DFT results

| Formula | Symmetry | Functional | Result |
|---|---|---|---|
| RbCdPO4 | P2_1/m, monoclinic | r2SCAN meta-GGA | RMS atomic displacement (Rb, a axis, 298 K) 0.158 Å; root mean square displacement (RMSD) of Rb along the crystallographic b axis at 298 K 0.140 Å; Rb c-axis RMS displacement at 298 K 0.111 Å; RMS atomic displacement (Cd, a axis, 298 K) 0.093 Å; root mean square displacement (RMSD) of Cd along the crystallographic b axis at 298 K 0.128 Å; Cd c-axis RMS displacement at 298 K 0.108 Å |
| VTe2 (vanadium ditelluride) | C2/m, monoclinic | r²SCAN+rVV10 | RMS atomic displacement (V, a axis, 298 K) 0.135 Å; root mean square displacement (RMSD) of V along the crystallographic b axis at 298 K 0.113 Å; V c-axis RMS displacement at 298 K 0.100 Å; RMS atomic displacement (Te, a axis, 298 K) 0.093 Å; root mean square displacement (RMSD) of Te along the crystallographic b axis at 298 K 0.093 Å; Te c-axis RMS displacement at 298 K 0.109 Å |
| Ba3CrSn2O9 | C2/m, monoclinic | r²SCAN+U | RMS atomic displacement (Sn, a axis, 298 K) 0.050 Å; root mean square displacement (RMSD) of Sn along the crystallographic b axis at 298 K 0.050 Å; Sn c-axis RMS displacement at 298 K 0.050 Å; RMS atomic displacement (O, a axis, 298 K) 0.082 Å; root mean square displacement (RMSD) of O along the crystallographic b axis at 298 K 0.082 Å; O c-axis RMS displacement at 298 K 0.082 Å |
| SrCa2CuF8 | P-1, triclinic | r2SCAN meta-GGA | RMS atomic displacement (Sr, a axis, 298 K) 0.086 Å; root mean square displacement (RMSD) of Sr along the crystallographic b axis at 298 K 0.088 Å; Sr c-axis RMS displacement at 298 K 0.092 Å; RMS atomic displacement (Ca, a axis, 298 K) 0.091 Å; root mean square displacement (RMSD) of Ca along the crystallographic b axis at 298 K 0.096 Å; Ca c-axis RMS displacement at 298 K 0.090 Å |
| AuGaO2 | P6_3/mmc, hexagonal | r2SCAN meta-GGA | Au c-axis RMS displacement at 298 K 0.061 Å; √⟨u_⊥c²⟩ of Au at 298 K 0.080 Å; Ga c-axis RMS displacement at 298 K 0.072 Å; √⟨u_⊥c²⟩ of Ga at 298 K 0.061 Å; O c-axis RMS displacement at 298 K 0.066 Å; √⟨u_⊥c²⟩ of O at 298 K 0.072 Å |
| OsCl4 | Cmmm | r²SCAN+rVV10 | RMS atomic displacement (Os, a axis, 298 K) 0.134 Å; root mean square displacement (RMSD) of Os along the crystallographic b axis at 298 K 0.116 Å; Os c-axis RMS displacement at 298 K 0.080 Å; RMS atomic displacement (Cl, a axis, 298 K) 0.158 Å; root mean square displacement (RMSD) of Cl along the crystallographic b axis at 298 K 0.149 Å; Cl c-axis RMS displacement at 298 K 0.120 Å |
| NdZn5 | P6/mmm, hexagonal | r2SCAN meta-GGA | Nd c-axis RMS displacement at 298 K 0.090 Å; √⟨u_⊥c²⟩ of Nd at 298 K 0.092 Å; Zn c-axis RMS displacement at 298 K 0.085 Å; √⟨u_⊥c²⟩ of Zn at 298 K 0.105 Å |
| SrSnS3 | Pnma, orthorhombic | r2SCAN meta-GGA | RMS atomic displacement (Sr, a axis, 298 K) 0.118 Å; root mean square displacement (RMSD) of Sr along the crystallographic b axis at 298 K 0.090 Å; Sr c-axis RMS displacement at 298 K 0.110 Å; RMS atomic displacement (Sn, a axis, 298 K) 0.094 Å; root mean square displacement (RMSD) of Sn along the crystallographic b axis at 298 K 0.083 Å; Sn c-axis RMS displacement at 298 K 0.090 Å |
| laurionite-type barium hydroxide chloride | - | r2SCAN meta-GGA | RMS atomic displacement (Ba, a axis, 298 K) 0.101 Å; root mean square displacement (RMSD) of Ba along the crystallographic b axis at 298 K 0.116 Å; Ba c-axis RMS displacement at 298 K 0.130 Å; RMS atomic displacement (O, a axis, 298 K) 0.112 Å; root mean square displacement (RMSD) of O along the crystallographic b axis at 298 K 0.129 Å; O c-axis RMS displacement at 298 K 0.133 Å |
| SmBi2O4Br | P4/mmm, tetragonal | r2SCAN meta-GGA | Sm c-axis RMS displacement at 298 K 0.090 Å; √⟨u_⊥c²⟩ of Sm at 298 K 0.069 Å; Bi c-axis RMS displacement at 298 K 0.079 Å; √⟨u_⊥c²⟩ of Bi at 298 K 0.076 Å; O c-axis RMS displacement at 298 K 0.096 Å; √⟨u_⊥c²⟩ of O at 298 K 0.080 Å |
| NaLa2TaO6 | P2_1/c, monoclinic | r2SCAN meta-GGA | RMS atomic displacement (Ta, a axis, 298 K) 0.065 Å; root mean square displacement (RMSD) of Ta along the crystallographic b axis at 298 K 0.065 Å; Ta c-axis RMS displacement at 298 K 0.066 Å; RMS atomic displacement (O, a axis, 298 K) 0.093 Å; root mean square displacement (RMSD) of O along the crystallographic b axis at 298 K 0.091 Å; O c-axis RMS displacement at 298 K 0.097 Å |
| NaNbS6 | Cc | r2SCAN meta-GGA | RMS atomic displacement (Na, a axis, 298 K) 0.200 Å; root mean square displacement (RMSD) of Na along the crystallographic b axis at 298 K 0.184 Å; Na c-axis RMS displacement at 298 K 0.211 Å; RMS atomic displacement (Nb, a axis, 298 K) 0.109 Å; root mean square displacement (RMSD) of Nb along the crystallographic b axis at 298 K 0.115 Å; Nb c-axis RMS displacement at 298 K 0.089 Å |